DFT results

According to OFR2, Ti5CuSb2 (C2/c, no. 15) has an average DOS within approximately ±0.4 eV of the Fermi level of 1.138 states/eV per atom.
According to TM, La2PtAu3Al4 (P-4m2, no. 115) has an average DOS within approximately ±0.4 eV of the Fermi level of 0.573 states/eV per atom.